Relaxed structures from a DFT study of V on Si's site at the Frank partial of vacancy type in Si (Fd-3m)

They can include metastable forms and reference structures, such as a clean host or a free molecule. Learned potentials proposed many of the starting structures, and made any amorphous part.

The defect in the dipole's cell (Si615V, net moment 1 μB), relaxed in r2SCAN:
616
Lattice="21.269 -20.057 -2.2998 19.0102 20.057 1.6686 0 0 15.3992" pbc="T T T"
Si 34.027 -6.045 -0.571
Si 34.03 -3.648 -0.586
Si 29.563 -3.174 -0.572
Si 36.266 -2.79 -0.6
Si 31.85 -7.046 -0.536
Si 22.994 -13.388 -0.358
Si 23.023 -11.037 -0.366
Si 29.712 -10.596 -0.444
Si 25.252 -10.169 -0.397
Si 25.282 -7.813 -0.401
Si 20.731 -7.303 -0.363
Si 27.472 -6.818 -0.439
Si 20.72 -4.998 -0.365
Si 27.488 -4.448 -0.42
Si 16.345 -4.167 -0.351
Si 22.918 -4.225 -0.376
Si 18.613 -1.136 -0.381
Si 18.431 -17.278 -0.323
Si 20.706 -16.526 -0.337
Si 20.737 -14.176 -0.335
Si 16.181 -13.321 -0.293
Si 16.195 -10.958 -0.29
Si 18.477 -10.343 -0.327
Si 18.493 -8.025 -0.339
Si 14.02 -6.877 -0.294
Si 14.038 -4.543 -0.333
Si 22.753 -1.945 -0.327
Si 24.862 -1.133 -0.256
Si 11.759 -9.711 -0.189
Si 11.73 -7.323 -0.161
Si 24.741 1.139 -0.205
Si 7.359 -6.052 -0.081
Si 7.393 -3.634 -0.04
Si 9.663 -2.884 -0.047
Si 0.565 0.391 0.032
Si 2.815 -0.382 0.05
Si 7.314 0.439 0.134
Si 26.967 1.514 0.053
Si 9.551 -0.347 0.242
Si 30.678 0.441 1.184
Si 32.885 -2.879 1.345
Si 13.189 -1.365 1.268
Si 32.889 -0.443 1.293
Si 39.693 -0.381 1.317
Si 37.443 0.394 1.303
Si 30.705 -6.317 1.394
Si 30.707 -3.882 1.369
Si 15.468 -1.137 1.422
Si 30.583 2.97 1.394
Si 32.875 3.668 1.385
Si 32.913 6.087 1.42
Si 26.368 -13.258 1.539
Si 26.394 -10.882 1.526
Si 28.574 -9.882 1.488
Si 28.604 -7.493 1.483
Si 24.116 -7.155 1.531
Si 24.106 -4.833 1.539
Si 26.276 -3.872 1.501
V 28.2 -0.051 1.476
Si 15.445 1.128 1.52
Si 28.55 7.359 1.498
Si 28.521 9.746 1.523
Si 21.858 -17.288 1.585
Si 24.117 -16.49 1.574
Si 17.314 -14.124 1.624
Si 24.139 -14.128 1.564
Si 19.592 -13.426 1.595
Si 19.619 -11.087 1.593
Si 21.872 -10.323 1.564
Si 15.11 -10.09 1.644
Si 21.891 -7.992 1.558
Si 15.109 -7.746 1.626
Si 17.399 -7.239 1.59
Si 17.422 -4.942 1.575
Si 19.641 -4.226 1.567
Si 12.969 -3.651 1.591
Si 19.631 -1.92 1.553
Si 26.219 -1.56 1.578
Si 21.778 -1.154 1.607
Si 17.555 1.948 1.592
Si 23.958 4.182 1.639
Si 26.261 4.58 1.646
Si 26.261 6.913 1.614
Si 21.79 8.038 1.647
Si 21.801 10.357 1.648
Si 24.082 10.981 1.616
Si 24.094 13.343 1.627
Si 12.837 -10.639 1.719
Si 21.723 1.147 1.664
Si 17.365 4.226 1.67
Si 12.777 4.42 1.735
Si 19.565 5.003 1.658
Si 19.552 7.31 1.669
Si 14.993 7.805 1.712
Si 15.022 10.166 1.719
Si 17.25 11.041 1.688
Si 17.277 13.394 1.691
Si 19.533 14.185 1.667
Si 19.56 16.536 1.678
Si 21.834 17.291 1.667
Si 8.415 -6.994 1.828
Si 10.659 -6.366 1.789
Si 10.664 -3.947 1.836
Si 23.873 1.907 1.753
Si 12.803 6.798 1.754
Si 10.561 10.603 1.776
Si 3.975 -3.552 1.916
Si 6.246 -2.802 1.902
Si 3.993 2.8 1.949
Si 10.695 3.145 1.932
Si 6.23 3.66 1.937
Si 6.24 6.054 1.911
Si 8.418 7.055 1.879
Si 6.194 -0.388 2.032
Si 3.955 0.407 1.986
Si 10.571 0.679 2.225
Si 12.616 -0.116 3.136
Si 36.274 -2.79 3.246
Si 36.308 -0.395 3.217
Si 34.071 0.408 3.197
Si 31.854 -7.052 3.31
Si 34.032 -6.05 3.276
Si 34.04 -3.654 3.265
Si 29.561 -3.13 3.292
Si 29.66 -0.594 3.262
Si 34.019 2.825 3.295
Si 36.293 3.568 3.276
Si 29.712 -10.597 3.406
Si 27.466 -6.79 3.413
Si 27.481 -4.408 3.416
Si 16.467 -1.899 3.367
Si 14.236 1.584 3.44
Si 29.615 3.997 3.371
Si 29.624 6.411 3.404
Si 31.868 7.03 3.363
Si 18.433 -17.277 3.527
Si 20.708 -16.524 3.513
Si 20.739 -14.174 3.516
Si 22.995 -13.386 3.492
Si 23.025 -11.034 3.485
Si 18.483 -10.337 3.523
Si 25.254 -10.162 3.455
Si 18.502 -8.018 3.511
Si 25.283 -7.804 3.452
Si 20.742 -7.293 3.488
Si 20.739 -4.985 3.488
Si 14.039 -4.544 3.517
Si 16.345 -4.167 3.499
Si 22.942 -4.21 3.476
Si 22.853 -1.924 3.506
Si 18.612 -1.138 3.465
Si 24.99 -1.124 3.517
Si 18.566 1.162 3.52
Si 27.436 1.197 3.537
Si 27.332 3.573 3.53
Si 25.179 7.777 3.541
Si 25.173 10.12 3.533
Si 27.446 10.675 3.466
Si 16.188 -13.316 3.558
Si 16.202 -10.953 3.561
Si 14.02 -6.877 3.557
Si 25.073 1.142 3.588
Si 20.711 1.931 3.577
Si 13.979 3.868 3.634
Si 20.665 4.238 3.574
Si 16.168 4.818 3.606
Si 22.884 4.955 3.565
Si 16.162 7.146 3.628
Si 22.893 7.255 3.566
Si 18.388 7.993 3.6
Si 18.403 10.326 3.606
Si 13.879 10.886 3.65
Si 20.657 11.098 3.579
Si 13.903 13.264 3.646
Si 20.681 13.437 3.586
Si 16.131 14.136 3.62
Si 22.958 14.142 3.561
Si 16.149 16.5 3.619
Si 18.408 17.299 3.606
Si 11.76 -9.71 3.661
Si 11.731 -7.323 3.689
Si 11.665 7.493 3.691
Si 11.7 9.884 3.692
Si 7.358 -6.051 3.769
Si 7.392 -3.634 3.81
Si 9.662 -2.884 3.803
Si 9.559 6.323 3.802
Si 2.815 -0.381 3.9
Si 0.566 0.392 3.881
Si 7.365 2.875 3.865
Si 9.548 3.892 3.851
Si 7.311 0.439 3.983
Si 9.548 -0.347 4.091
Si 13.189 -1.366 5.117
Si 33.023 -0.437 5.123
Si 30.825 0.383 5.095
Si 30.716 -6.323 5.239
Si 30.725 -3.892 5.206
Si 32.909 -2.872 5.19
Si 39.696 -0.38 5.168
Si 37.448 0.395 5.156
Si 32.895 3.667 5.242
Si 28.574 -9.877 5.335
Si 28.607 -7.485 5.328
Si 15.469 -1.138 5.27
Si 30.632 2.924 5.254
Si 32.925 6.085 5.271
Si 28.557 7.361 5.347
Si 21.857 -17.288 5.437
Si 24.117 -16.49 5.425
Si 24.14 -14.127 5.415
Si 19.596 -13.421 5.446
Si 26.368 -13.257 5.389
Si 19.624 -11.082 5.443
Si 26.395 -10.881 5.375
Si 21.878 -10.314 5.415
Si 21.899 -7.982 5.41
Si 17.401 -7.237 5.439
Si 24.125 -7.135 5.385
Si 17.426 -4.938 5.424
Si 24.13 -4.808 5.395
Si 19.647 -4.222 5.414
Si 26.314 -3.849 5.378
Si 12.969 -3.652 5.44
Si 19.656 -1.916 5.384
Si 21.811 -1.154 5.423
Si 15.446 1.128 5.369
Si 17.557 1.947 5.438
Si 26.276 4.528 5.449
Si 26.279 6.874 5.439
Si 28.522 9.747 5.375
Si 17.32 -14.121 5.475
Si 15.111 -10.09 5.493
Si 15.111 -7.745 5.476
Si 26.117 -1.552 5.507
Si 21.811 1.147 5.464
Si 23.988 1.885 5.502
Si 17.367 4.225 5.517
Si 23.972 4.165 5.477
Si 19.568 5.002 5.502
Si 19.552 7.309 5.518
Si 21.791 8.036 5.493
Si 21.802 10.355 5.496
Si 17.249 11.042 5.536
Si 24.082 10.981 5.464
Si 24.094 13.343 5.477
Si 17.277 13.395 5.54
Si 19.533 14.187 5.516
Si 19.56 16.537 5.527
Si 21.833 17.293 5.516
Si 12.838 -10.64 5.568
Si 10.658 -6.366 5.639
Si 12.776 4.421 5.584
Si 12.802 6.799 5.602
Si 14.992 7.807 5.56
Si 15.021 10.167 5.568
Si 10.562 10.599 5.625
Si 8.414 -6.994 5.677
Si 10.664 -3.947 5.686
Si 8.418 7.055 5.729
Si 3.974 -3.549 5.765
Si 6.246 -2.801 5.752
Si 27.741 0.162 5.772
Si 3.954 0.407 5.838
Si 3.992 2.8 5.8
Si 10.694 3.145 5.781
Si 6.229 3.659 5.788
Si 6.239 6.054 5.762
Si 6.194 -0.388 5.883
Si 10.568 0.679 6.073
Si 29.698 -0.672 6.878
Si 12.613 -0.117 6.982
Si 34.035 -6.051 7.128
Si 34.045 -3.656 7.115
Si 29.589 -3.141 7.124
Si 36.279 -2.79 7.098
Si 36.333 -0.396 7.084
Si 34.109 0.408 7.062
Si 36.302 3.572 7.131
Si 31.858 -7.054 7.161
Si 16.481 -1.897 7.208
Si 34.034 2.824 7.15
Si 29.625 3.983 7.209
Si 29.628 6.401 7.247
Si 31.87 7.028 7.211
Si 22.996 -13.384 7.343
Si 23.027 -11.032 7.335
Si 29.712 -10.595 7.254
Si 25.255 -10.16 7.306
Si 25.289 -7.801 7.303
Si 20.738 -7.296 7.338
Si 27.477 -6.794 7.268
Si 20.735 -4.988 7.338
Si 27.508 -4.417 7.28
Si 16.349 -4.165 7.347
Si 22.936 -4.213 7.327
Si 18.631 -1.137 7.3
Si 18.604 1.164 7.345
Si 14.23 1.585 7.284
Si 27.446 10.675 7.315
Si 18.435 -17.276 7.382
Si 20.709 -16.524 7.366
Si 20.74 -14.173 7.367
Si 16.184 -13.32 7.408
Si 16.199 -10.957 7.41
Si 18.481 -10.339 7.373
Si 18.499 -8.02 7.361
Si 14.022 -6.876 7.405
Si 14.041 -4.541 7.366
Si 22.784 -1.931 7.373
Si 24.895 -1.107 7.427
Si 20.761 1.927 7.384
Si 27.322 3.672 7.402
Si 20.668 4.233 7.416
Si 22.885 4.946 7.401
Si 22.899 7.247 7.406
Si 25.187 7.758 7.37
Si 18.386 7.995 7.446
Si 25.176 10.108 7.373
Si 20.655 11.099 7.425
Si 20.68 13.438 7.435
Si 22.957 14.145 7.408
Si 11.761 -9.71 7.51
Si 11.732 -7.322 7.538
Si 24.871 1.159 7.518
Si 13.978 3.869 7.481
Si 16.168 4.82 7.451
Si 16.16 7.147 7.475
Si 11.666 7.493 7.542
Si 11.701 9.883 7.542
Si 18.402 10.328 7.454
Si 13.88 10.885 7.5
Si 13.905 13.263 7.497
Si 16.132 14.136 7.47
Si 16.151 16.5 7.469
Si 18.409 17.3 7.456
Si 7.358 -6.05 7.617
Si 7.391 -3.633 7.659
Si 9.661 -2.884 7.652
Si 0.562 0.392 7.736
Si 27.149 1.377 7.679
Si 7.366 2.875 7.716
Si 9.549 3.891 7.701
Si 9.56 6.323 7.652
Si 2.812 -0.381 7.752
Si 7.312 0.439 7.835
Si 9.55 -0.347 7.943
Si 32.955 -0.425 8.941
Si 30.719 0.364 8.851
Si 32.907 -2.864 9.035
Si 13.195 -1.365 8.962
Si 39.698 -0.381 9.029
Si 37.451 0.395 9.022
Si 30.716 -6.32 9.087
Si 30.731 -3.889 9.051
Si 15.475 -1.137 9.111
Si 30.614 2.91 9.096
Si 32.883 3.658 9.088
Si 32.92 6.078 9.12
Si 26.369 -13.258 9.239
Si 26.396 -10.881 9.225
Si 28.576 -9.881 9.187
Si 28.611 -7.491 9.181
Si 24.123 -7.137 9.234
Si 24.124 -4.81 9.245
Si 26.311 -3.856 9.225
Si 19.627 -1.919 9.244
Si 15.454 1.129 9.201
Si 28.555 7.357 9.192
Si 28.523 9.745 9.222
Si 21.858 -17.289 9.288
Si 24.117 -16.491 9.276
Si 17.314 -14.125 9.325
Si 24.14 -14.128 9.265
Si 19.592 -13.424 9.296
Si 19.621 -11.084 9.293
Si 21.876 -10.316 9.264
Si 15.108 -10.092 9.342
Si 21.897 -7.983 9.259
Si 15.108 -7.747 9.325
Si 17.398 -7.24 9.288
Si 17.422 -4.942 9.273
Si 19.641 -4.225 9.264
Si 12.969 -3.65 9.289
Si 21.771 -1.15 9.295
Si 21.725 1.151 9.346
Si 17.567 1.947 9.26
Si 23.949 4.187 9.337
Si 26.251 4.57 9.321
Si 19.564 5.002 9.343
Si 26.267 6.905 9.299
Si 21.79 8.036 9.333
Si 21.801 10.356 9.34
Si 24.081 10.982 9.303
Si 24.093 13.344 9.321
Si 12.835 -10.642 9.417
Si 26.079 -1.565 9.374
Si 23.87 1.915 9.43
Si 17.366 4.224 9.361
Si 12.778 4.42 9.434
Si 19.552 7.309 9.361
Si 14.993 7.806 9.411
Si 15.022 10.166 9.418
Si 17.25 11.041 9.386
Si 17.277 13.394 9.391
Si 19.533 14.186 9.367
Si 19.559 16.537 9.378
Si 21.833 17.292 9.367
Si 8.415 -6.992 9.525
Si 10.659 -6.364 9.488
Si 10.665 -3.945 9.534
Si 12.803 6.798 9.453
Si 10.563 10.598 9.475
Si 3.974 -3.553 9.615
Si 6.245 -2.802 9.602
Si 3.992 2.8 9.65
Si 10.696 3.144 9.631
Si 6.229 3.659 9.638
Si 6.239 6.054 9.611
Si 8.418 7.056 9.578
Si 6.192 -0.389 9.734
Si 27.687 0.142 9.699
Si 3.952 0.406 9.69
Si 10.577 0.678 9.924
Si 29.684 -0.67 10.709
Si 12.626 -0.114 10.831
Si 36.272 -2.789 10.949
Si 36.288 -0.394 10.931
Si 34.042 0.403 10.905
Si 31.857 -7.053 11.009
Si 34.032 -6.046 10.977
Si 34.037 -3.649 10.964
Si 29.579 -3.14 10.965
Si 34.017 2.82 11
Si 36.291 3.567 10.98
Si 29.715 -10.601 11.103
Si 27.475 -6.797 11.115
Si 27.502 -4.419 11.129
Si 16.462 -1.899 11.061
Si 14.251 1.585 11.13
Si 29.612 3.982 11.051
Si 29.621 6.401 11.096
Si 31.865 7.025 11.059
Si 18.428 -17.279 11.23
Si 20.705 -16.526 11.215
Si 20.737 -14.176 11.216
Si 22.994 -13.386 11.192
Si 23.025 -11.034 11.184
Si 18.477 -10.342 11.222
Si 25.254 -10.162 11.154
Si 18.495 -8.023 11.21
Si 25.286 -7.803 11.151
Si 20.735 -7.299 11.187
Si 20.729 -4.992 11.187
Si 14.037 -4.544 11.215
Si 16.342 -4.168 11.196
Si 22.93 -4.216 11.177
Si 22.764 -1.935 11.232
Si 18.604 -1.136 11.157
Si 18.542 1.164 11.201
Si 20.679 1.937 11.247
Si 25.169 7.792 11.218
Si 25.169 10.131 11.221
Si 27.445 10.677 11.161
Si 16.178 -13.323 11.257
Si 16.195 -10.96 11.26
Si 14.018 -6.878 11.255
Si 24.873 -1.111 11.296
Si 27.307 3.685 11.255
Si 13.982 3.867 11.331
Si 20.649 4.243 11.267
Si 16.171 4.816 11.301
Si 22.862 4.969 11.255
Si 16.164 7.144 11.325
Si 22.884 7.266 11.258
Si 18.39 7.991 11.295
Si 18.404 10.325 11.304
Si 20.657 11.096 11.275
Si 13.905 13.262 11.349
Si 20.681 13.435 11.285
Si 16.132 14.135 11.322
Si 22.958 14.14 11.258
Si 16.151 16.499 11.323
Si 18.409 17.299 11.309
Si 11.758 -9.71 11.358
Si 11.729 -7.322 11.388
Si 24.843 1.156 11.391
Si 11.667 7.492 11.392
Si 11.702 9.882 11.393
Si 13.881 10.885 11.351
Si 7.359 -6.051 11.468
Si 7.392 -3.634 11.509
Si 9.663 -2.884 11.502
Si 9.55 3.891 11.549
Si 9.561 6.322 11.5
Si 2.813 -0.383 11.606
Si 0.562 0.391 11.593
Si 27.12 1.395 11.579
Si 7.367 2.875 11.565
Si 7.314 0.439 11.682
Si 9.552 -0.348 11.79
Si 30.647 0.373 12.716
Si 13.193 -1.363 12.816
Si 32.9 -0.425 12.809
Si 30.712 -6.323 12.936
Si 30.719 -3.89 12.897
Si 32.893 -2.865 12.887
Si 39.679 -0.381 12.877
Si 37.421 0.393 12.869
Si 30.592 2.919 12.949
Si 32.869 3.654 12.938
Si 28.576 -9.887 13.033
Si 28.611 -7.499 13.025
Si 15.472 -1.137 12.97
Si 32.912 6.075 12.97
Si 28.546 7.364 13.038
Si 21.857 -17.289 13.135
Si 24.117 -16.491 13.124
Si 24.139 -14.129 13.113
Si 19.59 -13.426 13.145
Si 26.369 -13.26 13.087
Si 19.619 -11.086 13.142
Si 26.395 -10.885 13.073
Si 21.874 -10.319 13.113
Si 21.894 -7.986 13.108
Si 17.394 -7.243 13.138
Si 24.121 -7.141 13.082
Si 17.415 -4.945 13.122
Si 24.12 -4.813 13.093
Si 19.633 -4.228 13.113
Si 26.309 -3.861 13.075
Si 12.969 -3.65 13.139
Si 19.61 -1.922 13.094
Si 21.751 -1.15 13.147
Si 15.447 1.129 13.068
Si 17.557 1.948 13.137
Si 26.221 4.619 13.145
Si 26.251 6.94 13.137
Si 28.52 9.749 13.07
Si 17.311 -14.127 13.174
Si 15.105 -10.095 13.192
Si 15.104 -7.75 13.175
Si 26.071 -1.569 13.229
Si 21.667 1.151 13.184
Si 17.364 4.226 13.218
Si 23.927 4.201 13.181
Si 19.563 5.004 13.204
Si 19.55 7.311 13.217
Si 21.788 8.039 13.193
Si 21.8 10.358 13.195
Si 17.251 11.04 13.237
Si 24.081 10.982 13.162
Si 24.094 13.343 13.175
Si 17.277 13.393 13.242
Si 19.533 14.184 13.217
Si 19.559 16.535 13.23
Si 21.833 17.29 13.218
Si 12.831 -10.643 13.266
Si 10.659 -6.365 13.338
Si 23.794 1.932 13.26
Si 12.78 4.418 13.283
Si 12.804 6.797 13.303
Si 14.995 7.804 13.26
Si 15.023 10.164 13.269
Si 10.563 10.598 13.325
Si 8.414 -6.994 13.376
Si 10.665 -3.946 13.385
Si 8.42 7.052 13.427
Si 3.975 -3.552 13.465
Si 6.247 -2.802 13.452
Si 3.958 0.406 13.538
Si 3.994 2.799 13.499
Si 10.696 3.145 13.481
Si 6.23 3.659 13.487
Si 6.241 6.052 13.46
Si 6.197 -0.389 13.583
Si 27.614 0.18 13.636
Si 10.572 0.679 13.773
Si 29.626 -0.7 14.606
Si 12.616 -0.116 14.684
Si 36.267 -0.395 14.788
Si 34.007 0.4 14.767
Si 34.009 2.82 14.849
Si 36.286 3.565 14.829
Si 16.468 -1.898 14.918
Si 29.58 3.99 14.892
Si 29.609 6.406 14.943
Si 31.857 7.024 14.907
Si 14.236 1.584 14.988
Si 27.445 10.675 15.014
Si 18.561 1.164 15.07
Si 20.705 1.934 15.128
Si 27.262 3.759 15.069
Si 20.656 4.24 15.126
Si 22.871 4.963 15.121
Si 22.889 7.261 15.116
Si 25.176 7.778 15.087
Si 18.388 7.993 15.149
Si 25.171 10.121 15.08
Si 20.657 11.097 15.128
Si 20.681 13.436 15.136
Si 22.958 14.141 15.11
Si 13.979 3.868 15.184
Si 16.169 4.818 15.155
Si 16.162 7.145 15.177
Si 11.667 7.493 15.242
Si 11.7 9.884 15.244
Si 18.403 10.326 15.156
Si 13.88 10.886 15.201
Si 13.902 13.265 15.199
Si 16.13 14.136 15.171
Si 16.146 16.5 15.172
Si 18.405 17.298 15.159
Si 7.367 2.875 15.415
Si 9.55 3.892 15.4
Si 9.561 6.323 15.352
